Computed values

We ran LAK on r²SCAN geometries on an O atom (bonded to 1 In and 3 Zn; 2.96 Å from the defect) at interstitial H (charge +1; as a hydroxyl; nearest metals Zn at 2.3 Å, Zn at 2.3 Å, Zn at 2.7 Å, Zn at 2.7 Å and Ga at 2.8 Å) in amorphous In-Ga-Zn oxide (In:Ga:Zn = 2:1:3) (remark: such values missed their lab check; a learned potential made the glass) and found that its ¹⁷O C_Q is 2.49 MHz.
When the reaction O-[C4H12NSi]* + Hf(OtBu)4 → O-Hf(OtBu)3* + [C4H12NSi]OtBu (Hf(OtBu)4 = tetrakis(tert-butoxo)hafnium) at a full inhibitor layer of bis(dimethylamino)dimethylsilane (bound by SiMe2(NMe2)2 + H* → SiC4H12N* + C2H7N; 2.1 per nm²), less one molecule per cell, on amorphous SiO2 with 4.1 OH per 100 Å² of surface (10 Pa gas pressure, 1.45 nm² cell) is calculated with transition-state theory on rev-vdW-DF2//r²SCAN+rVV10 (remark: not checked against measurements; crowded by its periodic images; from a constrained structure, not a true saddle; one patch of a glass that a learned potential made; the reference layer relaxed to a lower form; the slab has a lower form; with estimated vibrations), the log10 of the net turnover frequency in s⁻¹ at 150 °C, neglecting competing reactions is -19.8, the log10 of the net turnover frequency in s⁻¹ at 250 °C, neglecting competing reactions is -17.1 and the log10 of the net turnover frequency in s⁻¹ at 350 °C, neglecting competing reactions is -15.2.
When Al(CH3)_ads + H_ads → Al_ads + CH4_ads on the (10-11) surface of ruthenium is calculated with RPBE//rev-vdW-DF2 (remark: this method puts whole depositions too far uphill), the reaction energy E_rxn, non-interacting separate adsorbates is 0.58 eV.
When an O atom (bonded to 1 In and 3 Zn; 2.71 Å from the defect) at an O vacancy holding two H (charge +2; as one H on metal and a hydroxyl; the missing O was bonded to 2 In and 2 Zn; nearest metals Zn at 1.8 Å, Zn at 2.3 Å, In at 2.5 Å, In at 2.6 Å and Zn at 2.8 Å) in amorphous In-Zn-O with In:Zn = 1:3 is calculated with LAK on r²SCAN geometries (remark: such values missed their lab check; a learned potential made the glass; the sign means little, as η is near 1), the ¹⁷O C_Q is 2.22 MHz.
When a Ga atom (bonded to 5 O; 3.32 Å from the defect) at an O vacancy holding one H (charge -1; as H on metal; the missing O was bonded to 3 Ga; nearest metals Ga at 1.1 Å, Ga at 1.6 Å, Ga at 2.5 Å, Ga at 3.1 Å and Ga at 3.4 Å) in a-Ga2O3 is calculated with r²SCAN (remark: not checked against measurements; a learned potential made the glass; metals trap two of the electrons, and in HSE06 such forms are almost never as stable as charge +1; without the cell's charged background, about 0.2 eV higher per unit of positive charge; with the core hole its sign may differ), the initial-state chemical shift of the Ga 1s binding energy from its mean in the defect-free film is 0.14 eV and the initial-state gallium 1s core-electron binding energy minus that of the same atom without the defect is 0.17 eV.
We ran scalar-relativistic CCSD(T) on a pair of neutral He and Cu atoms in vacuum (lowest-energy state found, with respect to the isolated atoms) (remark: not checked against measurements) and found that its potential energy of interaction with the atoms 2 Å apart is 0.336 eV, its potential energy of interaction with the atoms 2.2 Å apart is 0.220 eV, its potential energy of interaction with the atoms 2.4 Å apart is 0.140 eV, its potential energy of interaction with the atoms 2.6 Å apart is 0.086 eV and its potential energy of interaction with the atoms 2.8 Å apart is 0.051 eV.
When the unimolecular decomposition of IrO2Br(g) to IrO2(g) and Br(g) is calculated with ωB97M-V//ωB97X-D3(BJ) (remark: not checked against measurements), the BDE at 0 K is 2.79 eV.
We ran HSE06-D3//r²SCAN+rVV10 on SiH4 on the unhydroxylated, clean rutile TiO2(110) slab (adsorbed as the whole molecule, 0.87 per square nanometre) (remark: not checked against measurements; depends on the slab's thickness; at best metastable, as a reacted form is lower in r2SCAN+rVV10) and found that its energy of adsorption, negative when adsorption is favorable is -0.57 eV.